Calculated properties

r2SCAN meta-GGA predicts that Cs2Pb2S3 (C2) has a net magnetization of 0.00 μB/atom.
r2SCAN meta-GGA gives K3Y(BO3)2 (Pnnm) a net magnetization of 0.00 μB/atom.